| formula | symmetry | system | functional | remark | result | measured |
|---|---|---|---|---|---|---|
| K3CaHP2O8 | #12 | Si dopant on a P site, on 1 of 8 sublattice sites | DFT-r2SCAN | - | lattice constant a 9.922 Å; unit-cell edge length b 5.739 Å; cell length c 7.420 Å; ⟨d⟩ from the doped site to its 4 NNs 1.624 Å; volume change per atom 1.029 % | - |
| BiGaO3 | Cm | neutral Ga-on-Bi antisite, 30-atom cell, from the pure elements | rMS-RPBEl | doubtful: it includes the strain energy of another functional's geometry | energy of formation -0.19 eV | - |
| Mg4Pd5Au (110) surface | #123 | 6.8 Å slab | DFT-PBEsol | - | γ_surf 1.23 J m⁻² | - |
| Ir2Si | #62 | Ru dopant on an Ir site (site 1 of 2), on 1 of 16 sublattice sites | DFT-HSE06 | doubtful: it includes the strain energy of another functional's geometry | substitution energy -0.19 eV | - |
| K2YScTe4 | P2/m | Br substituting for Te (next to 3 K, 1 Sc and 2 Y), 1 in 16 | SCAN+rVV10 | doubtful: it includes the strain energy of another functional's geometry | substitution energy -0.38 eV | - |
| ordered Hg0.8Zn0.2S (100) surface | #119 | 6.1 Å slab | HSE12 | - | valence band maximum below the vacuum level 6.24 eV | - |
| VCo4Ga3 | - | (100) film, ~8 Å thick ({110} of the parent cubic lattice), outermost Co replaced by Cu | DFT-PBEsol | - | work function Φ 4.67 eV | - |
| Ti5Nb2C6N | #1 | neutral vacancy on the Ti sublattice (site 5 of 5), 28-atom supercell, referenced to the pure elements | DFT-PBEsol | - | energy of formation 7.26 eV | - |
| CaLa2Pt2 (100) surface | #127 | 11.9 Å slab | r²SCAN+SOC | - | density of states within about 0.2 eV of the Fermi energy 0.847 states/eV per atom | - |
| B-Ta2O5 | C2/c | (001) surface, 8.0 Å film | rMGGAC | - | calculated bandgap energy 3.53 eV | bulk Ta2O5 (phase not stated): band gap 3.9 eV |
| Sc4GeO8 (100) surface | #12 | 15.1 Å slab | HSEsol | - | calculated bandgap energy 4.59 eV | - |
| Pt6AuGa | #123 | neutral vacancy on the Ga sublattice, 32-atom supercell, referenced to the pure elements | GAM | doubtful: it includes the strain energy of another functional's geometry | energy of formation 3.07 eV | - |
| C15 NbCr2 | - | Ge dopant on a Cr site, on 1 of 16 sublattice sites | MS1 | - | density of states within about 0.4 eV of the Fermi energy 0.885 states/eV per atom | - |
| Ag3VTe4 | #215 | Bi dopant on a Te site, 25% Bi doping | PBEsol+DMFT | - | largest paramagnetic-state d-shell local moment at long times 0.303 μB; largest unscreened (instantaneous) d-shell local moment 1.934 μB | - |
| H3CdSI3 | #1 | - | rVV10 | - | electron band mass 0.25 m₀ | - |
| Ti5VIr6 (001) surface | #71 | 12.1 Å slab | DFT-r2SCAN | - | nearest-neighbor distance averaged over all atoms 2.607 Å; slab thickness between the outermost nuclei 10.72 Å; minimum distance between any two atoms 2.504 Å | - |